* amorphous Ga-Zn oxide (Ga:Zn = 5:1), O atom (bonded to 1 Ga and 3 Zn; 3.66 Å from the defect) at interstitial H (charge +1; as a hydroxyl; nearest metals Ga at 2.5 Å, Zn at 2.6 Å, Ga at 2.8 Å, Ga at 3.4 Å and Zn at 3.5 Å): DFT (r2SCAN) (remark: such values missed their lab check; a learned potential made the glass; includes a lasting rearrangement of the glass) ¹⁷O C_Q 3.84 MHz, EFG asymmetry parameter η 0.81
* a-InGaZnO<sub>4</sub> cooled at a rate of 270 × 10¹² K/s, O atom (neighbours Ga at 1.86 Å (which has 5 O), Ga at 1.87 Å (3 O), Zn at 1.95 Å (5 O); 3.23 Å from the defect) at an O vacancy (charge 0; the missing O was bonded to 1 In, 2 Ga and 1 Zn; nearest metals Ga at 1.5 Å, Zn at 1.7 Å, Ga at 2.4 Å, In at 2.5 Å and In at 3.5 Å): LAK on r2SCAN geometries (remark: such values missed their lab check; a learned potential made the glass; the sign means little, as η is near 1) ¹⁷O C_Q 4.95 MHz, EFG asymmetry parameter η 0.93
* In-Ga-Zn oxide (amorphous, 2:2:1 metal atomic ratio), O atom (of a hydroxyl; neighbours Zn at 1.99 Å (which has 4 O), In at 2.16 Å (6 O), In at 2.51 Å (6 O); H at 0.971 Å; 0.97 Å from the defect) at interstitial H (charge +1; as a hydroxyl; nearest metals Zn at 2.3 Å, In at 2.5 Å, Zn at 2.6 Å, In at 2.6 Å and In at 2.8 Å): DFT (r2SCAN) (remark: such values missed their lab check; a learned potential made the glass) ¹⁷O C_Q -5.96 MHz, EFG asymmetry parameter η 0.46
* In-Ga-Zn oxide (amorphous, 5:1:6 metal atomic ratio), O atom (bonded to 1 In, 1 Ga and 1 Zn; 3.85 Å from the defect) at an O vacancy holding two H (charge 0; as two H on metals; the missing O was bonded to 2 In and 1 Ga; nearest metals Ga at 1.8 Å, In at 2.1 Å, Zn at 3.0 Å, In at 3.2 Å and Zn at 3.4 Å): LAK on r2SCAN geometries (remark: such values missed their lab check; a learned potential made the glass; includes a lasting rearrangement of the glass) ¹⁷O C_Q -4.54 MHz
* amorphous In<sub>2</sub>O<sub>3</sub> (a-In<sub>2</sub>O<sub>3</sub>), O atom (bonded to 3 In; 3.63 Å from the defect) at an O vacancy holding one H (charge +1; as H on metal; the missing O was bonded to 3 In; nearest metals In at 1.9 Å, In at 2.3 Å, In at 2.4 Å, In at 3.4 Å and In at 4.0 Å): HSE06 on r2SCAN geometries (remark: such values missed their lab check; a learned potential made the glass) ¹⁷O C_Q 4.20 MHz
* In-Ga-Zn oxide (amorphous, 3:1:2 metal atomic ratio), O atom (bonded to 4 In; 2.60 Å from the defect) at an O vacancy holding one H (charge -1; as H on metal; the missing O was bonded to 4 In; nearest metals In at 1.9 Å, In at 2.0 Å, In at 2.3 Å, In at 2.3 Å and Ga at 3.5 Å): HSE06 on r2SCAN geometries (remark: such values missed their lab check; a learned potential made the glass; metals trap two of the electrons, and in HSE06 such forms are almost never as stable as charge +1; the sign means little, as η is near 1) ¹⁷O C_Q -1.95 MHz
* amorphous In-Ga-Zn oxide (In:Ga:Zn = 2:1:1), O atom (bonded to 3 In and 1 Zn; 3.73 Å from the defect) at an O vacancy holding one H (charge -1; as H on metal; the missing O was bonded to 2 In and 1 Ga; nearest metals In at 1.9 Å, Ga at 2.1 Å, In at 2.3 Å, Zn at 2.7 Å and Zn at 3.2 Å): LAK on r2SCAN geometries (remark: such values missed their lab check; a learned potential made the glass; it may ionize in a larger cell; metals trap two of the electrons, and in HSE06 such forms are almost never as stable as charge +1) ¹⁷O C_Q -2.12 MHz
* amorphous Ga<sub>2</sub>O<sub>3</sub> (a-Ga<sub>2</sub>O<sub>3</sub>), O atom (of a hydroxyl; neighbours Ga at 1.95 Å (which has 5 O), Ga at 1.96 Å (5 O); H at 0.975 Å; 0.98 Å from the defect) at interstitial H (charge +1; as a hydroxyl; nearest metals Ga at 2.3 Å, Ga at 2.4 Å, Ga at 2.5 Å, Ga at 2.7 Å and Ga at 3.1 Å): LAK on r2SCAN geometries (remark: such values missed their lab check; a learned potential made the glass) ¹⁷O C_Q -5.96 MHz, EFG asymmetry parameter η 0.68